First-principles data

DFT-r2SCAN gives the francium sodium gallium fluoride Fr2NaGa3F12 (space group R-3m, No. 166) an effective mass of electrons of 0.49 mₑ.
r2SCAN+rVV10 gives C20H18 (space group C2, No. 5) an effective mass of electrons of 4.20 mₑ.
r2SCAN+rVV10 predicts that the cesium samarium terbium selenide Cs4SmTb3Se8 (space group R-3m, No. 166) has an effective mass of electrons of 0.47 mₑ.
r2SCAN+rVV10 predicts that ordered NpOI0.5Br0.5 (space group P4mm, No. 99) has an effective mass of electrons of 1.70 mₑ.